DFT results

At the LDA level, gold(I) fluoride (AuF) (I4/mmm) shows a density of states within about 0.2 eV of the Fermi level of 1.019 states/eV per atom and a mean Fermi velocity of 1.977 10⁵ m/s. At the CHGNet 0.3.0 (machine-learned potential) level, molybdenum trisulfide (MoS₃) (Imma) (+2% biaxial strain in the (001) plane) shows a volume of 19.4 Å³ per atom. According to LDA, Mg₂HgZnTeS₃ (Cm) (remark: doubtful: it includes the strain energy of another functional's geometry) has an energy of mixing from Mg2HgZnS4 and Mg2HgZnTe4 in the I-42m structure of 28.32 meV/atom. According to r2SCAN+rVV10, SrPbCu₂O₂S₂ (P3m1) has a density of states within about 0.2 eV of the Fermi level of 0.730 states/eV per atom. At the PBEsol level, Ti₅MoN₆ (P-62m) shows a lowest optical phonon at the zone centre (negative if imaginary) of 225.1 cm⁻¹. At the optB86b-vdW level, Rb2CN2 (C2/m) (remark: doubtful) shows a hole mass (harmonic mean over directions) of 2.466 m_e. According to PBEsol, GeO2 (I-4m2) has a lowest optical phonon at the zone centre (negative if imaginary) of 15.45 cm⁻¹. At the PBEsol level, Zn3Se2Te (Pmm2) shows a hole mass (harmonic mean over directions) of 0.210 m_e, a shear modulus (Hill average) of 26.94 GPa, a Young's modulus (Hill average) of 70.16 GPa, a Poisson's ratio (Hill average) of 0.302 and a longitudinal speed of sound in a polycrystal of 4.148 km/s. At the HSE06 level, GaAl3As2PSb (Pm) (+0.5% biaxial strain in the (001) plane) shows a lowest optical phonon at the zone centre (negative if imaginary) of 60.29 cm⁻¹. According to LDA, Sc₂B (P-3m1) (on the lattice of Sc2C) has a density of states within about 0.2 eV of the Fermi level of 1.392 states/eV per atom and a mean Fermi velocity of 2.201 10⁵ m/s. At the PBEsol level, TaMo₂N (Cmmm) (remark: without LO-TO splitting) shows a top optical phonon of 634 cm⁻¹. At the HSE06 level, Pb₂OFI (Cmme) shows a volume of 24.3 Å³ per atom.